Relaxed structures from a DFT study of a Ga vacancy near the interface of Al2SiO5 on GaN(0001)

They can include metastable forms and reference structures, such as a clean host or a free molecule. Learned potentials proposed many of the starting structures, and made any amorphous part.

A periodic cell (Al30Ga74H4N75O76Si15, charge +3), relaxed in r2SCAN:
274
Lattice="11.4785 0 0 -0.4415 11.47 0 0.5053 -0.5656 23.5528" pbc="T T T"
N 3.561 0.914 0.016
N 4.883 6.265 0.004
N 0.966 10.125 0.039
N 0.427 1.646 0.053
N 2.621 3.947 0.073
N 10.245 7.836 0.07
N 7.171 8.519 0.127
N 9.337 10.832 0.091
Ga 4.437 4.486 0.158
N 7.995 5.554 0.162
Ga 8.432 0.701 0.489
Ga 5.361 1.462 0.469
Ga 7.559 3.711 0.538
Ga 2.2 2.157 0.645
Ga 10.658 3.004 0.612
Ga 1.351 5.318 0.564
Ga 9.834 6 0.576
Ga 3.566 7.54 0.574
Ga 5.806 9.805 0.561
Ga 2.789 10.533 0.581
Ga 6.561 6.764 0.704
Ga 0.552 8.324 0.651
Ga 8.888 9.041 0.738
Ga -0.369 11.352 0.7
N 8.455 0.673 2.485
N 5.375 1.439 2.474
N 7.625 3.729 2.522
N 1.381 5.319 2.539
N 3.525 7.626 2.479
N 5.817 9.862 2.537
N 2.738 10.645 2.549
N 2.284 2.188 2.584
N 10.695 2.983 2.576
N 9.782 6.051 2.557
N 0.513 8.329 2.59
N -0.372 11.358 2.624
N 8.884 9.062 2.659
N 6.522 6.711 2.819
Ga 4.039 9.301 3.14
Ga 6.719 0.136 3.182
Ga 3.628 0.913 3.205
Ga 0.488 1.658 3.239
Ga 8.96 2.421 3.18
Ga 6.065 3.007 3.247
Ga 11.085 4.781 3.205
Ga 8.096 5.465 3.242
Ga 1.905 7.09 3.196
Ga 10.254 7.824 3.24
Ga 0.996 10.103 3.22
Ga 9.332 10.869 3.228
Ga 2.393 3.932 3.263
Ga 7.106 8.622 3.276
N 5.457 6.053 3.451
N 5.313 6.173 4.736
N 6.733 0.193 5.134
N 8.945 2.467 5.128
N 5.866 3.221 5.108
N 2.765 4.014 5.109
N 11.177 4.764 5.144
N 4.096 9.376 5.125
N 3.645 0.95 5.151
N 0.562 1.71 5.178
N 8.117 5.517 5.161
N 1.883 7.065 5.158
N 10.279 7.837 5.184
N 7.193 8.65 5.196
N 1.003 10.132 5.174
N 9.387 10.908 5.168
Ga 4.538 4.496 5.691
Ga 11.591 -0.077 5.841
Ga 8.505 0.694 5.813
Ga 5.399 1.433 5.809
Ga 2.323 2.199 5.834
Ga 10.711 2.983 5.802
Ga 7.652 3.74 5.808
Ga 1.437 5.302 5.819
Ga 9.88 6.048 5.811
Ga 6.865 6.864 5.787
Ga 3.5 7.748 5.845
Ga 0.545 8.37 5.835
Ga 8.97 9.136 5.83
Ga 5.842 9.891 5.827
Ga 2.751 10.652 5.828
N 4.53 4.552 7.627
N 8.519 0.699 7.747
N 5.399 1.482 7.727
N 10.717 2.99 7.735
N 7.623 3.744 7.726
N 1.457 5.286 7.737
N 9.86 6.05 7.731
N 6.726 6.811 7.693
N 3.672 7.574 7.717
N 11.59 -0.08 7.793
N 2.329 2.226 7.772
N 0.593 8.37 7.776
N 8.957 9.107 7.764
N 5.842 9.889 7.756
N 2.768 10.628 7.779
Ga 8.081 5.546 8.328
Ga 6.741 0.219 8.367
Ga 3.659 0.935 8.43
Ga 0.541 1.71 8.413
Ga 8.962 2.48 8.399
Ga 5.838 3.273 8.359
Ga 2.782 4.026 8.39
Ga 11.172 4.763 8.386
Ga 4.975 6.293 8.396
Ga 1.896 7.065 8.412
Ga 10.299 7.837 8.393
Ga 7.177 8.604 8.382
Ga 4.094 9.359 8.456
Ga 1.008 10.154 8.493
Ga 9.374 10.883 8.453
N 8.093 5.565 10.235
N 6.73 0.244 10.272
N 8.967 2.504 10.341
N 5.825 3.29 10.291
N 2.769 4.023 10.345
N 11.188 4.765 10.317
N 4.957 6.274 10.334
N 1.917 7.066 10.323
N 10.33 7.825 10.314
N 7.158 8.581 10.305
N 3.657 0.928 10.379
N 0.523 1.707 10.359
N 4.085 9.311 10.388
N 9.331 10.866 10.417
N 1 10.185 10.488
Ga 5.423 1.484 10.94
Ga 2.308 2.222 10.893
Ga 7.614 3.81 10.86
Ga 9.852 6.052 10.877
Ga 6.735 6.792 10.904
Ga 5.863 9.899 10.915
Ga 8.46 0.723 10.98
Ga 10.717 3.017 11.003
Ga 1.453 5.311 10.978
Ga 0.603 8.338 10.964
Ga 8.927 9.027 11.025
Ga 11.509 -0.05 11.069
Ga 4.521 4.529 11.061
Ga 3.658 7.533 11.124
Ga 2.83 10.608 11.137
H 9.015 8.629 12.493
O 6.038 10.389 12.608
O 2.262 2.092 12.746
O 7.587 3.839 12.7
O 9.803 5.675 12.707
O 6.84 6.402 12.678
O 8.382 1.096 12.833
O 5.48 1.832 12.788
O 1 8.209 12.757
O 11.119 0.383 12.907
O 11.126 3.166 12.889
O 4.176 4.177 12.909
O 1.192 5.47 12.863
O 3.589 7.063 12.887
O 3.328 10.474 12.893
Al 7.14 2.266 13.406
Al 0.643 1.789 13.53
Al 11.15 4.84 13.509
Al 8.203 5.435 13.524
Al 3.892 2.247 13.598
Al 2.17 6.663 13.801
Al 9.536 0.186 13.89
O 8.165 10.101 14.008
Si 6.478 10.094 14.096
Si 0.576 8.843 14.19
Al 6.361 7.056 14.285
Si 4.293 4.778 14.449
Si 2.892 10.817 14.395
O 10.513 8.897 14.463
O 1.356 10.228 14.456
O 8.139 7.039 14.611
O 5.949 8.666 14.603
O 3.499 0.918 14.673
Al 8.856 8.636 14.844
O 8.779 4.476 14.89
O 5.571 5.614 14.856
O 7.162 2.398 15.074
O 4.127 3.256 15.122
O 2.948 5.5 15.098
O 1.178 7.557 15.079
O 6.508 -0.27 15.166
O 0.829 1.763 15.198
O 11.197 5.27 15.277
O 9.77 0.773 15.462
O 3.575 10.292 15.852
Si 9.773 4.777 16.053
Al 0.097 6.788 16.421
O 8.615 9.22 16.419
Al 5.634 -0.393 16.647
Al 1.097 0.911 16.613
Si 6.723 2.434 16.563
Al 3.722 2.359 16.698
O 5.365 1.512 16.842
O 10.095 3.422 16.945
O 0.774 10.65 16.902
Al 9.525 1.355 17.012
O 1.687 3.555 17.045
Al 2.733 5.027 16.958
O 9.694 6.143 16.967
O 6.645 3.884 17.218
O 2.732 1.019 17.318
O 1.445 6.203 17.415
O 11.158 8.201 17.364
Al 2.665 10.666 17.395
O 7.811 1.605 17.53
O 4.006 3.868 17.7
O 3.876 6.607 17.68
O 6.696 6.798 17.699
Al 11.675 3.288 17.821
Si 8.147 9.699 17.83
O 6.533 10.132 17.764
O 11.299 1.421 17.927
Si 0.398 9.46 17.958
O 9.373 -0.283 18.227
Al 8.417 6.76 18.201
O 2.031 9.079 18.178
O 4.221 10.82 18.223
Al 2.398 7.344 18.422
Al 5.548 4.08 18.535
Si 5.304 6.906 18.478
O 8.43 8.452 18.837
Al 5.431 10.037 19.205
O 11.254 10.195 19.224
Al 10.748 0.138 19.253
O 11.287 4.102 19.34
O 8.768 5.328 19.268
O 4.953 8.287 19.28
Al 7.537 1.687 19.354
O 9.122 2.552 19.504
O 5.387 5.575 19.513
O 6.18 2.801 19.624
Si 9.671 4.114 19.718
O 7.137 0.055 19.99
O 2.031 6.975 20.026
O 10.638 0.886 20.914
O 5.324 10.015 21.073
O 1.74 -0.373 21.313
O 1.362 2.541 21.275
O 2.262 4.722 21.268
O 9.339 7.251 21.335
O 7.612 1.976 21.367
Si 6.248 2.956 21.389
O 9.993 3.85 21.357
Al 0.381 4.239 21.435
Al 5.631 5.876 21.378
O 6.312 7.484 21.364
O 2.89 9.016 21.367
O 8.013 9.791 21.419
Al 9.392 2.137 21.525
O 4.598 2.774 21.463
O 6.684 4.496 21.519
O 0.257 6.041 21.462
Si 2.366 6.356 21.462
O 4.014 6.646 21.483
Al 4.571 8.42 21.516
O 0.174 8.662 21.465
Si 6.74 10.758 21.484
Al 0.786 0.966 21.743
Al 2.957 3.203 21.736
Al 7.889 8.078 21.742
Si 1.485 9.581 21.807
Si 10.835 7.317 21.858
H 4.013 0.318 22.548
H 9.842 10.179 22.624
H 8.421 5.04 22.694
N 7.152 -0.368 23.268
N 2.269 6.518 23.342
N 9.432 1.912 23.435
N 6.305 2.663 23.477
N 11.639 4.164 23.471
N 4.601 8.727 23.478

A periodic cell (Al30Ga74H4N75O76Si15, charge +3), relaxed in r2SCAN:
274
Lattice="11.4785 0 0 -0.4415 11.47 0 0.5053 -0.5656 23.5528" pbc="T T T"
N 3.564 0.951 0.041
Ga 3.559 7.545 0.015
N 0.967 10.149 0.034
N 0.449 1.675 0.074
N 2.686 4.01 0.121
N 10.246 7.844 0.067
N 7.171 8.559 0.096
N 9.351 10.856 0.09
N 7.989 5.576 0.167
Ga 8.44 0.724 0.495
Ga 5.363 1.517 0.51
Ga 5.812 9.842 0.533
Ga 10.656 3.017 0.624
Ga 7.549 3.724 0.57
Ga 4.49 4.577 0.634
Ga 1.36 5.309 0.587
Ga 9.824 5.999 0.6
Ga 0.539 8.358 0.632
Ga 2.78 10.582 0.557
Ga 2.221 2.222 0.689
Ga 6.57 6.808 0.704
Ga 8.885 9.066 0.721
Ga -0.361 11.389 0.715
N 8.479 0.671 2.479
N 5.389 1.488 2.5
N 7.629 3.698 2.532
N 5.838 9.889 2.518
N 2.725 10.651 2.541
N 2.324 2.279 2.619
N 10.698 2.973 2.577
N 1.421 5.313 2.554
N 9.776 6.033 2.572
N 0.54 8.357 2.574
N 8.859 9.049 2.644
N -0.358 11.38 2.636
N 4.667 4.77 2.73
N 6.437 6.624 2.751
Ga 6.744 0.236 3.185
Ga 3.637 1.002 3.215
Ga 8.938 2.436 3.189
Ga 5.89 3.256 3.212
Ga 2.788 4.093 3.235
Ga 11.09 4.735 3.22
Ga 8.016 5.452 3.225
Ga 10.195 7.805 3.244
Ga 7.058 8.546 3.248
Ga 9.332 10.869 3.234
Ga 0.542 1.716 3.253
N 5.045 6.189 3.273
Ga 1.551 6.986 3.343
Ga 4.145 9.689 3.284
Ga 0.98 10.139 3.26
N 5.033 6.201 4.845
N 6.735 0.154 5.13
N 8.953 2.432 5.134
N 5.875 3.187 5.141
N 4.087 9.335 5.124
N 3.646 0.911 5.156
N 0.559 1.681 5.188
N 2.767 3.981 5.158
N 11.171 4.743 5.151
N 8.092 5.479 5.153
N 1.886 7.045 5.17
N 10.29 7.809 5.173
N 7.163 8.562 5.163
N 0.998 10.109 5.186
N 9.376 10.862 5.168
Ga 4.551 4.454 5.74
Ga 6.762 6.752 5.733
Ga 3.696 7.517 5.693
Ga 11.576 -0.095 5.848
Ga 8.505 0.666 5.816
Ga 5.411 1.422 5.804
Ga 2.323 2.19 5.831
Ga 10.707 2.955 5.808
Ga 7.637 3.694 5.803
Ga 1.446 5.226 5.835
Ga 9.849 6.014 5.802
Ga 8.943 9.08 5.814
Ga 5.87 9.851 5.825
Ga 0.555 8.355 5.867
Ga 2.742 10.617 5.858
N 3.683 7.525 7.643
N 8.516 0.664 7.748
N 5.398 1.441 7.73
N 10.716 2.96 7.741
N 7.625 3.706 7.731
N 4.528 4.503 7.678
N 1.452 5.256 7.746
N 9.851 6.02 7.724
N 6.709 6.764 7.667
N 8.948 9.068 7.748
N 5.841 9.848 7.743
N 11.581 -0.114 7.796
N 2.326 2.186 7.779
N 0.59 8.34 7.786
N 2.765 10.592 7.787
Ga 8.068 5.511 8.315
Ga 6.736 0.182 8.364
Ga 3.661 0.905 8.43
Ga 0.54 1.68 8.415
Ga 8.959 2.449 8.401
Ga 5.842 3.232 8.369
Ga 2.779 3.987 8.398
Ga 11.165 4.738 8.384
Ga 4.965 6.258 8.395
Ga 1.923 7.039 8.38
Ga 10.291 7.801 8.388
Ga 7.17 8.547 8.358
Ga 4.085 9.292 8.418
Ga 9.365 10.844 8.448
Ga 1.003 10.126 8.498
N 8.087 5.533 10.229
N 6.727 0.207 10.271
N 8.965 2.47 10.347
N 5.828 3.252 10.305
N 11.181 4.738 10.316
N 4.953 6.243 10.337
N 1.922 7.038 10.304
N 10.326 7.795 10.311
N 7.157 8.541 10.282
N 3.658 0.898 10.381
N 0.519 1.676 10.364
N 2.761 3.99 10.353
N 4.08 9.273 10.366
N 9.326 10.832 10.415
N 0.998 10.156 10.488
Ga 5.424 1.449 10.947
Ga 2.305 2.188 10.893
Ga 7.614 3.779 10.865
Ga 9.843 6.022 10.871
Ga 6.731 6.758 10.896
Ga 0.605 8.305 10.948
Ga 5.859 9.857 10.887
Ga 8.455 0.69 10.979
Ga 10.714 2.989 11.001
Ga 1.448 5.285 10.964
Ga 8.918 8.994 11.016
Ga 11.503 -0.081 11.066
Ga 4.518 4.495 11.051
Ga 3.657 7.501 11.117
Ga 2.833 10.577 11.125
H 8.992 8.601 12.488
O 6.05 10.312 12.589
O 2.263 2.062 12.749
O 7.589 3.816 12.709
O 9.795 5.654 12.706
O 6.835 6.383 12.675
O 1.008 8.196 12.746
O 8.371 1.064 12.836
O 5.484 1.802 12.8
O 11.114 0.359 12.908
O 11.123 3.147 12.89
O 4.176 4.153 12.907
O 1.184 5.455 12.853
O 3.591 7.042 12.888
O 3.329 10.486 12.889
Al 7.142 2.243 13.42
Al 0.639 1.768 13.526
Al 11.145 4.824 13.505
Al 8.197 5.417 13.522
Al 3.893 2.231 13.59
Al 2.164 6.644 13.786
Al 9.534 0.168 13.888
O 8.171 10.079 14.019
Si 6.482 10.066 14.085
Si 0.585 8.828 14.178
Al 6.355 7.045 14.276
Si 4.293 4.764 14.441
Si 2.893 10.814 14.394
O 10.522 8.864 14.464
O 1.363 10.209 14.464
O 8.132 7.026 14.606
O 5.952 8.652 14.633
O 3.505 0.916 14.692
Al 8.861 8.612 14.841
O 8.765 4.482 14.909
O 5.558 5.611 14.857
O 6.509 -0.274 15.13
O 7.188 2.399 15.092
O 4.147 3.241 15.117
O 2.929 5.458 15.087
O 1.191 7.545 15.069
O 0.821 1.746 15.191
O 11.185 5.276 15.272
O 9.75 0.761 15.461
O 3.585 10.291 15.85
Si 9.765 4.793 16.063
Al 0.095 6.798 16.401
O 8.637 9.17 16.432
Al 1.127 0.986 16.648
Si 6.757 2.453 16.582
Al 5.209 11.062 16.617
Al 3.804 2.325 16.673
O 5.414 1.497 16.842
Al 2.665 4.956 16.914
O 0.785 10.709 16.921
Al 9.517 1.292 17.026
O 10.064 3.461 16.986
O 9.699 6.17 16.971
O 1.598 3.533 17.061
O 6.612 3.896 17.238
O 2.771 1.047 17.331
O 1.453 6.196 17.386
O 11.195 8.219 17.351
Al 2.68 10.691 17.39
O 7.837 1.639 17.57
O 3.972 3.867 17.674
O 3.912 6.699 17.659
O 6.555 10.128 17.742
O 6.703 6.835 17.76
Si 8.168 9.691 17.826
Al 11.611 3.3 17.872
Si 0.413 9.491 17.947
O 11.278 1.436 17.954
O 9.396 -0.293 18.212
Al 8.433 6.787 18.213
O 2.045 9.105 18.161
O 4.246 10.829 18.206
Al 2.404 7.362 18.35
Si 5.299 6.941 18.505
Al 5.505 4.083 18.56
O 8.45 8.473 18.868
Al 5.485 10.127 19.201
O 11.258 10.194 19.229
Al 10.755 0.139 19.273
O 8.778 5.374 19.297
Al 7.498 1.747 19.393
O 11.276 4.117 19.401
O 4.965 8.337 19.351
O 5.323 5.599 19.535
O 9.089 2.599 19.581
O 6.146 2.832 19.652
Si 9.653 4.153 19.772
O 7.154 0.067 19.956
O 2.085 6.995 19.968
O 10.639 0.914 20.923
O 5.326 10.085 21.079
O 1.72 -0.347 21.311
O 1.383 2.57 21.329
O 2.296 4.721 21.26
O 9.357 7.264 21.334
O 6.305 7.483 21.348
Al 4.58 8.463 21.292
O 2.897 9.06 21.346
O 7.567 1.939 21.407
O 9.986 3.893 21.407
Al 0.395 4.217 21.449
Al 5.636 5.857 21.396
Si 2.255 6.348 21.41
O 8.002 9.821 21.415
Al 9.363 2.164 21.537
O 4.568 2.601 21.457
Si 6.186 2.934 21.521
O 6.664 4.475 21.519
O 0.336 6.077 21.453
O 3.975 6.694 21.545
O 0.198 8.665 21.462
Si 6.748 10.818 21.492
Al 7.89 8.1 21.712
Al 0.787 1 21.766
Al 3.012 3.218 21.803
Si 1.49 9.614 21.797
Si 10.848 7.334 21.862
H 4.029 0.401 22.572
H 9.864 10.211 22.623
H 8.42 5.045 22.7
N 7.148 -0.337 23.281
N 2.213 6.527 23.331
N 9.431 1.933 23.438
N 6.269 2.73 23.491
N 11.648 4.185 23.48
N 5.42 5.72 23.526
N 4.587 8.771 23.5

A periodic cell (Al30Ga74H4N75O76Si15, charge +3), relaxed in r2SCAN:
274
Lattice="11.4785 0 0 -0.4415 11.47 0 0.5053 -0.5656 23.5528" pbc="T T T"
N 3.55 0.866 0.024
N 0.972 10.096 0.038
N 0.394 1.629 0.065
N 2.618 3.905 0.076
Ga 3.583 7.448 0.087
N 10.269 7.811 0.081
N 7.176 8.52 0.118
N 9.337 10.828 0.089
N 7.936 5.582 0.216
Ga 8.44 0.714 0.508
Ga 5.342 1.442 0.495
N 4.808 6.171 0.492
Ga 10.632 3 0.628
Ga 7.482 3.721 0.57
Ga 1.365 5.265 0.593
Ga 9.804 5.978 0.624
Ga 5.826 9.817 0.555
Ga 2.797 10.497 0.565
Ga 2.182 2.119 0.665
Ga 4.388 4.387 0.699
Ga 0.58 8.295 0.659
Ga 8.906 9.036 0.729
Ga -0.364 11.336 0.713
Ga 6.51 6.815 0.761
N 8.488 0.699 2.487
N 5.375 1.411 2.472
N 7.489 3.76 2.541
N 5.891 9.922 2.527
N 2.78 10.537 2.538
N 2.274 2.131 2.588
N 10.67 2.987 2.579
N 1.516 5.27 2.555
N 9.769 6.027 2.592
N 0.669 8.257 2.598
N 8.967 9.065 2.648
N -0.331 11.335 2.63
N 6.394 6.868 2.92
N 4.106 7.401 2.988
Ga 5.668 3.25 3.107
Ga 2.874 3.922 3.121
Ga 6.739 0.243 3.185
Ga 3.63 0.885 3.183
Ga 0.509 1.685 3.239
Ga 8.882 2.487 3.179
Ga 11.162 4.754 3.209
Ga 10.313 7.785 3.25
Ga 4.182 9.456 3.236
Ga 1.022 10.077 3.247
Ga 9.368 10.899 3.234
Ga 8.006 5.473 3.276
Ga 1.955 6.971 3.313
Ga 7.191 8.719 3.286
N 5.127 6.84 3.543
N 5.059 6.415 4.906
N 6.745 0.207 5.134
N 3.647 0.932 5.134
N 8.937 2.481 5.122
N 5.841 3.255 5.073
N 2.784 4.008 5.089
N 11.184 4.767 5.143
N 0.555 1.706 5.177
N 8.091 5.529 5.181
N 1.909 7.064 5.211
N 10.306 7.835 5.181
N 7.202 8.648 5.198
N 4.115 9.391 5.161
N 1.016 10.121 5.183
N 9.393 10.905 5.169
Ga 4.526 4.476 5.727
Ga 0.125 -0.076 5.838
Ga 8.514 0.707 5.805
Ga 5.402 1.468 5.77
Ga 2.328 2.214 5.791
Ga 10.707 2.984 5.787
Ga 7.61 3.732 5.776
Ga 1.463 5.26 5.802
Ga 9.876 6.041 5.8
Ga 6.829 6.848 5.793
Ga 3.649 7.632 5.809
Ga 8.99 9.127 5.83
Ga 5.867 9.912 5.847
Ga 2.763 10.645 5.847
Ga 0.581 8.356 5.855
N 8.528 0.699 7.74
N 5.406 1.486 7.705
N 2.335 2.223 7.749
N 10.722 2.988 7.724
N 7.623 3.744 7.71
N 4.535 4.56 7.656
N 1.464 5.284 7.73
N 9.864 6.05 7.724
N 6.728 6.816 7.702
N 3.685 7.581 7.723
N 11.599 -0.085 7.79
N 0.602 8.369 7.788
N 8.967 9.102 7.762
N 5.851 9.889 7.77
N 2.776 10.628 7.79
Ga 5.846 3.272 8.349
Ga 8.083 5.54 8.314
Ga 6.746 0.227 8.354
Ga 3.668 0.944 8.409
Ga 0.552 1.712 8.393
Ga 8.965 2.486 8.381
Ga 2.78 4.019 8.379
Ga 11.179 4.763 8.367
Ga 4.975 6.304 8.407
Ga 1.918 7.065 8.397
Ga 10.31 7.831 8.39
Ga 7.189 8.602 8.383
Ga 9.382 10.883 8.439
Ga 4.094 9.35 8.46
Ga 1.018 10.153 8.493
N 8.097 5.561 10.228
N 6.742 0.24 10.262
N 0.533 1.702 10.349
N 8.974 2.502 10.33
N 5.836 3.287 10.284
N 2.768 4.016 10.335
N 11.19 4.758 10.302
N 4.963 6.278 10.342
N 1.926 7.064 10.32
N 10.342 7.819 10.315
N 7.169 8.578 10.309
N 3.673 0.934 10.364
N 4.087 9.314 10.41
N 9.339 10.86 10.404
N 1.013 10.183 10.491
Ga 5.439 1.483 10.924
Ga 2.317 2.215 10.879
Ga 7.622 3.805 10.854
Ga 9.857 6.044 10.862
Ga 6.743 6.787 10.897
Ga 5.873 9.9 10.907
Ga 11.517 -0.056 11.049
Ga 8.473 0.721 10.96
Ga 10.726 3.01 10.985
Ga 4.524 4.526 11.027
Ga 1.452 5.307 10.952
Ga 0.616 8.335 10.962
Ga 8.941 9.024 11.018
Ga 3.662 7.526 11.13
Ga 2.839 10.626 11.138
H 9.044 8.635 12.489
O 6.026 10.382 12.608
O 2.29 2.05 12.742
O 7.6 3.829 12.699
O 9.799 5.661 12.694
O 6.829 6.385 12.671
O 8.401 1.077 12.818
O 5.513 1.82 12.782
O 1.165 5.478 12.834
O 1.031 8.238 12.765
O 11.128 0.36 12.891
O 11.143 3.148 12.884
O 4.176 4.178 12.866
O 3.585 7.046 12.9
O 3.304 10.649 12.919
Al 7.174 2.253 13.406
Al 0.654 1.759 13.514
Al 3.926 2.249 13.544
Al 11.142 4.825 13.494
Al 8.201 5.437 13.505
Al 2.142 6.654 13.774
Al 9.551 0.165 13.87
O 8.173 10.081 14.001
Si 6.486 10.081 14.085
Si 0.601 8.854 14.205
Al 6.356 7.059 14.27
Si 4.282 4.785 14.405
Si 2.892 10.878 14.446
O 10.535 8.9 14.477
O 1.387 10.225 14.522
O 8.138 7.044 14.584
O 5.939 8.664 14.599
O 3.556 0.996 14.776
Al 8.872 8.624 14.829
O 8.744 4.513 14.902
O 5.512 5.661 14.853
O 4.233 3.252 15.047
O 2.859 5.375 15.042
O 7.262 2.345 15.082
O 1.189 7.545 15.076
O 6.539 -0.296 15.174
O 0.868 1.657 15.165
O 11.182 5.267 15.264
O 9.755 0.732 15.455
O 3.592 10.327 15.877
Si 9.75 4.806 16.055
Al 0.097 6.791 16.405
O 8.613 9.148 16.427
Al 3.868 2.179 16.477
Si 6.797 2.415 16.561
Al 1.149 1.103 16.723
Al 5.229 11.02 16.651
O 5.465 1.449 16.826
Al 2.489 4.762 16.803
Al 9.479 1.148 17.041
O 9.984 3.504 17.007
O 9.712 6.188 16.964
O 0.785 10.777 17.001
O 1.414 3.382 17.065
O 6.574 3.868 17.168
O 2.815 1.06 17.35
O 11.223 8.226 17.34
O 1.463 6.122 17.363
Al 2.673 10.703 17.43
O 3.874 3.8 17.527
O 3.947 6.907 17.504
O 7.843 1.625 17.6
O 6.742 6.898 17.641
Si 8.155 9.642 17.834
O 6.55 10.099 17.774
Al 11.453 3.27 17.94
O 11.19 1.417 17.993
Si 0.414 9.504 17.964
O 9.376 -0.351 18.214
Al 8.438 6.788 18.182
O 2.037 9.095 18.175
O 4.25 10.811 18.236
Si 5.316 7.029 18.339
Al 2.428 7.333 18.298
Al 5.4 4.029 18.422
O 8.47 8.444 18.878
Al 5.475 10.094 19.233
Al 10.71 0.097 19.302
O 8.706 5.391 19.309
O 5.293 5.61 19.299
O 11.222 10.16 19.256
Al 7.45 1.791 19.424
O 11.217 4.15 19.439
O 5.042 8.31 19.366
O 9.055 2.63 19.603
O 6.077 2.88 19.617
Si 9.594 4.186 19.812
O 2.192 6.91 19.93
O 7.173 0.085 20.006
O 10.576 0.889 20.937
Al 5.602 5.89 21.024
O 5.332 10.056 21.093
O 2.298 4.661 21.243
O 1.705 -0.383 21.325
O 1.311 2.532 21.307
O 2.894 8.998 21.348
O 7.512 2.041 21.388
O 4.497 2.433 21.426
O 9.93 3.923 21.443
O 0.369 6.06 21.435
Si 2.289 6.292 21.398
O 9.377 7.209 21.36
O 6.339 7.419 21.358
Al 4.591 8.442 21.392
O 8.003 9.761 21.406
Si 6.069 2.912 21.537
Al 0.371 4.202 21.459
O 0.202 8.633 21.454
Si 6.763 10.771 21.502
Al 9.315 2.182 21.55
O 6.358 4.5 21.61
O 4.038 6.604 21.573
Al 7.912 8.046 21.738
Al 0.738 0.954 21.765
Al 2.966 3.131 21.77
Si 1.493 9.574 21.807
Si 10.873 7.301 21.877
H 4.019 0.316 22.554
H 9.842 10.189 22.622
H 8.369 5.11 22.752
N 7.164 -0.369 23.272
N 2.238 6.477 23.307
N 9.385 1.937 23.449
N 6.217 2.663 23.473
N 11.629 4.171 23.489
N 4.618 8.692 23.464
